At the HSE06 level, LaPd2B2C in I4/mmm (remark: doubtful: it includes the strain energy of another functional's geometry) shows a formation enthalpy of -0.61 eV per atom.
At the PBEsol level, V$_{5}$Pt in C2/m shows a formation enthalpy of -0.30 eV per atom.
According to r²SCAN, LiYS$_{2}$ in P4/mmm has a formation enthalpy of -2.07 eV per atom.
At the MACE-MPA-0 (machine-learned potential) level, Zr$_{5}$Sn$_{3}$O$_{16}$ in P1 shows a formation enthalpy of -2.81 eV per atom.
At the r²SCAN level, In2AlP2As in P3m1 shows a formation enthalpy of -0.47 eV per atom.
According to MACE-MPA-0 (machine-learned potential), HfZrPt2Ga4 in Amm2 has a formation enthalpy of -0.74 eV per atom.
At the MS2 level, GaAlPSb in Pmc2$_{1}$ (remark: doubtful: it includes the strain energy of another functional's geometry) shows a formation enthalpy of -0.32 eV per atom.
At the r²SCAN level, CsIrS2 in R3m shows a formation enthalpy of -0.82 eV per atom.